Computed values

crystal & symmetry & case & functional & remark & result \\
\hline
the gas-phase ligand exchange Ta((CH3)3CN)(N(CH3)2)3 + Si2H6 → TaH((CH3)3CN)(N(CH3)2)2 + CH3N(CH3)SiH2SiH3 & - & - & transition-state theory with Eckart tunneling on ωB97M-V//ωB97X-D3(BJ) & not checked against measurements & log10 of the per-collision reaction probability at 100 °C in the high-pressure limit -11.4; log10 of the per-collision reaction probability at 200 °C in the high-pressure limit -10.4; log10 of the per-collision reaction probability at 300 °C in the high-pressure limit -9.8; log10 of the per-collision reaction probability at 400 °C in the high-pressure limit -9.3 \\
non-crystalline SiBCN with 8 atom % H (represented by Si$_{28}$B$_{24}$N$_{54}$C$_{8}$H$_{10}$) & - & reaction B-C + NH3 → B-NH2 + H-C of one molecule with one B-C bond, for one typical 1.55 Å bond joining the target B (neighbors: 2 N, 1 C) to the leaving C (neighbors: 2 B, 2 Si, angles to this bond 99°, 111° and 118°) & r²SCAN+rVV10 & the glass is a bond-switching model; other bonds change too; this glass's gap and easiest reactions may be those of defects & ZPE(pre-reaction complex) − ZPE(free molecule) − ZPE(empty glass) 0.16 eV \\
Si* + MoF$_{5}$* → SiF* + MoF$_{4}$* on Si-terminated Mo$_{3}$Si(110) & - & - & optB88-vdW//rev-vdW-DF2 & this method puts whole depositions too far uphill; a bond is so stretched that an adsorbate may be little more than its pieces & ΔE of reaction with adsorbates at infinite separation -0.69 eV \\
nickel monoaluminide & Pm$\bar{3}$m, #221 & freestanding 1.21 nm (110) film, 6 layers of atoms, upper face decorated with ordered fluorine adatoms (8.6 nm⁻²), J ∥ [001], T = 300 K & r²SCAN & not checked against measurements & ballistic conductance normalised to width 13.7 G₀/nm; ballistic conductance normalised to cross-sectional area 0.875 ×10¹⁵ S/m²; ballistic conductance per area normalized to the bulk value 0.886; conductivity relative to bulk at the same constant relaxation time 0.568; ballistic conductance normalized to the clean-film value in the same crystallographic direction 0.878 \\
aqueous cleavage of the B-O bond of [B(OH)F2-OSiH3]⁻ (a cluster model of borosilicate glass) by HF with H3O⁺ & - & 3 further explicit waters, etchant at 1 mol/L, its parts already together, dissociative path & DLPNO-CCSD(T)/CBS//B3LYP-D4 plus ωB97M-V/SMD solvation & this method missed its lab check & ΔG of the reactant complex vs. separated reactants (25 °C) -4.5 kJ mol⁻¹; Gibbs energy of the first transition state relative to the separated reactants (B-O breaks and 2 H transfers, 25 °C) 34.0 kJ/mol; Gibbs free energy of the intermediate (bond cleaved, nothing in its place) relative to the separated reactants at 25 °C 29.7 kJ mol⁻¹; ΔG(separated reactants → product complex) at 25 °C -22.3 kJ mol⁻¹ \\
amorphous SiO2 with 4.1 Si-CH3 per nm² & - & etch step (*O)3Si(CH3) + HF(g) + H2O(g) → (*O)3SiF + CH4(g) + H2O(g) (HF replacing CH3, with H2O as the proton's relay), at a site where one Si atom starts bonded to O at 1.62, O at 1.64, O at 1.67, C at 1.85 Å, 1.45 nm² cell & rev-vdW-DF2//r²SCAN+rVV10 & r2SCAN+rVV10 missed its lab check on barriers; a lower path may exist; may include the release of crowding strain; one patch of a glass that a learned potential made; one site of one small amorphous model & forward activation barrier starting from the adsorbed reactant 2.23 eV; TS energy relative to separated reactants 1.30 eV; backward barrier from the adsorbed product state 3.22 eV \\
reaction cyclo[CH2CHCHCHCHCH]* → C6H6* + H* on Rh(111) precovered with 7.9 CO per nm² & - & simulation cell of 1.01 nm² in the surface plane & harmonic transition-state theory on RPBE//rev-vdW-DF2 & - & log10(k$_{f}$/s⁻¹) at 200 °C 9.4; log10(k$_{f}$/s⁻¹) at 300 °C 10.0; log10(k$_{f}$/s⁻¹) at 400 °C 10.5; log10(k$_{rev}$/s⁻¹) at 300 °C, per site at unit coverages 4.7 \\
4H-carborundum & - & Ta-for-C substitution, 2a site, CN = 4 (Si), d$_{avg}$ = 1.89 Å & G₀W₀@r²SCAN + r²SCAN relaxation energies & spin-orbit coupling matters here, and is left out; less sure for a partly filled d or f shell; an unsure finite-size correction; the host's gap may be too narrow; not converged with the cell's size; not checked against measurements & (3+/2+) triple donor level above the valence band 0.47 eV \\
gas-phase reaction WOCl4 + SiH4 → W(O)HCl3 + SiH3Cl & - & - & r²SCAN-D4//PBE0-D3(BJ) & not checked against measurements & ΔH‡ (298 K), one step, relative to separated reactants 82.3 kJ mol⁻¹ \\
amorphous In-Ga-Zn oxide (In:Ga:Zn = 1:3:2) & - & O atom (neighbours Ga at 1.84 Å (which has 4 O), In at 2.03 Å (5 O), Zn at 2.13 Å (5 O); 2.58 Å from the defect) at interstitial H (charge -1; as H on metal; nearest metals Zn at 1.7 Å, In at 1.8 Å, Ga at 2.8 Å, In at 3.2 Å and Zn at 3.2 Å) & HSE06 on r²SCAN geometries & such values missed their lab check; a learned potential made the glass; the structure isn't a minimum in HSE06; usually not the lowest form at this charge & ¹⁷O quadrupolar coupling constant C_Q 2.86 MHz; asymmetry parameter of the nuclear quadrupole interaction 0.81 \\
Σ3 [1$\bar{1}$0] (55$\bar{1}$)/(117) ATGB in rocksalt MgO & - & - & r²SCAN & not checked against measurements & separation energy per unit area with respect to the crystal's relaxed free surfaces 2.90 J/m²; ideal work of cleavage of the bulk crystal on the GB planes 5.18 J/m² \\
TiN(001)/a-ZrO$_{2}$/TiN(001) stack with 5.2 extra O atoms per nm² & - & O atom (bonded to 1 Ti at 1.77 Å and 1 Zr at 2.01 Å with an angle of 137°; 2.0 Å into the amorphous ZrO2 from the electrode's outer plane) in a stack & PBEsol ΔSCF on r²SCAN geometries & atoms' shifts narrowly missed their lab check; one small model of the interface; the shift's zero is unsure by a few tenths of an eV & O 1s CLS vs. mean BE in a-ZrO$_{2}$ at 3–5.5 Å from the metal -0.32 eV; O 1s ΔBE (initial state only, vs. the a-ZrO$_{2}$ average taken 3–5.5 Å from the metal) 0.11 eV; electronic relaxation contribution to the O 1s BE shift vs. the average over oxygen atoms 3 to 5.5 Å from the metal in amorphous ZrO$_{2}$ -0.43 eV \\
clean α-Al$_{2}$O$_{3}$(0001) & - & C atom (in C2F3O2; bonded to 3 F and C) of reacted CF3COOH (split into C2F3O2 (on Al) and H (on O)), adsorbate coverage of 0.73 per nm² & r²SCAN on r²SCAN+rVV10 geometries & other products may be lower & initial-state Bader charge of C (no core hole) 1.77 e \\
t-phase Hf$_{0.5}$Zr$_{0.5}$O$_{2}$ (P42/nmc) doped with 6.25% Ta (cation-site basis) and 3.12% N (anion-site basis) & - & cell and ions relaxed to zero stress, single Hf$_{15}$Zr$_{15}$Ta$_{2}$O$_{62}$N$_{2}$ SQS cell & r²SCAN+rVV10 & - & effective coordination number around O 3.2; mean bond length at O sites 2.131 Å; effective coordination number around N 2.9; mean bond length at N sites 2.056 Å \\
copper dialuminide & I4/mcm, #140 & vanadium-for-Cu substitution & RPBE & it's magnetic in only some functionals & V defect site moment along the supercell's total magnetic moment 0.00 μ_B \\
perovskite-phase BaTiO$_{3}$ with 1 scandium and 1 tantalum co-substituted for titanium in every 8 formula units & - & most stable configuration found, fully relaxed cell, monoclinic Cm, pseudocubic a ≤ b ≤ c, monodomain, constant strain, T = 0 K & LDA & the same calculation in r2SCAN+rVV10 missed its lab check; the cell is polar, so this may be a frozen ferroelectric's response & lowest eigenvalue of ε(0) 35.4; middle eigenvalue of the static dielectric tensor 79.5; largest principal zero-frequency dielectric constant 88.9 \\
isolated H⁰–Cr⁰ atom pair & - & lowest-lying state found, classical elastic scattering, repulsive part of the interaction, Cr initially at rest, vs. H lab kinetic energy & scalar-relativistic r²SCAN & not checked against measurements & elastic stopping cross section at 102 eV 2.97 eV Å²; elastic stopping cross section at 306 eV 4.05 eV Å²; elastic stopping cross section at 1019 eV 4.43 eV Å²; elastic stopping cross section at 3058 eV 3.68 eV Å² \\
[Au(H$_{2}$O)$_{4}$]3+ + Br- = [AuBr(H$_{2}$O)$_{3}$]2+ + H$_{2}$O (aqueous) & - & - & PBE0-D3(BJ)/SMD//B3LYP-D4 with 12 explicit outer waters & the same calculation in ωB97M-V/SMD missed its lab check; the method's mean absolute error on like measurements is 2.2 log units & common logarithm of the equilibrium binding constant at 25 °C 11.9 \\
fluorine interstitial defect in a-Ga-Zn-O, Ga/Zn = 1/1 & - & fluoride site in the -1 state, F bound to 3 Zn (1.97, 2.08, 2.25 Å), E$_{F}$ at the CB edge, vs. ½F$_{2}$ & HSE06 & a learned potential made the glass; not checked against measurements; one site in one model & E^f (q = -1) -3.19 eV \\
amorphous WO$_{3}$ with 4.1 OH/nm² (model of the native oxide on W) & - & tetrakis(dimethylamido)hafnium adsorbed on a full inhibitor layer of bis(dimethylamino)dimethylsilane (bound by SiMe2(NMe2)2 + 2 H* → SiC4H13N* + C2H7N; 2.0 per nm²), surface cell area 1.46 nm², p = 10 Pa & transition-state theory on HSE06-D3(BJ)//r²SCAN+rVV10 & not checked against measurements; one patch of a glass that a learned potential made; other bonds change too; with estimated vibrations & log10(θ) at adsorption-desorption equilibrium for the intact molecule, 250 °C, reactions ignored -8.1 \\
SiH4 adsorbed on chlorinated monoclinic HfO2(-111), with 2.3 terminal Cl and 6.9 bridging Cl per nm² & - & coverage 0.76 per nm², intact & RPA@PBEsol//r²SCAN+rVV10 & not checked against measurements & adsorption energy, negative when adsorption is favourable -0.15 eV \\
Ru(0001)-(2×2) with 0.25 ML of O in hcp sites & - & surface Ru atom (bonded to O and 9 Ru, and to Cl of the adsorbate; 1.1 Å below the adsorbate-free surface's top heavy atom; one of 2 alike) beside reacted SnCl4 (split into Cl3Sn (on O and Ru) and Cl (on Ru)), adsorbate coverage of 0.99 per nm² & r²SCAN ΔSCF on r²SCAN+rVV10 geometries & its lab check passed, but had no case like this; other products may be lower & BE(Ru 3d5/2) relative to the Fermi edge with single-line experimental calibration 280.14 eV; binding energy offset of the ruthenium 3d5/2 photoemission peak from the substrate's own peak 0.15 eV; Ru 3d5/2 CLS in the initial-state approximation, relative to the substrate peak 0.21 eV; relaxation contribution to the Ru 3d5/2 chemical shift with respect to the substrate peak -0.06 eV \\
beta-Si3N4 & P63/m & Pb on Si's site, net spin 1 μB at charge -1 and 0 μB at charge -2 & r²SCAN & one charge is never the lowest (negative U); it has rearranged away from the named sites; such values missed their lab check & Franck–Condon relaxation energy in charge state -1 after a vertical transition from charge state -2 0.67 eV; Franck–Condon relaxation energy in charge state -2 after a vertical transition from charge state -1 2.89 eV \\
PdBi & P2$_{1}$/c, #14 & structure optimized with r2SCAN, axes chosen so that b > c > a & PBEsol + Boltzmann transport with a constant mean free path & the same calculation in r2SCAN missed its lab check & orientation-averaged normal Hall coefficient at 295 K (low field, negative for n-type conduction) 0.176 ×10⁻¹⁰ m³/C \\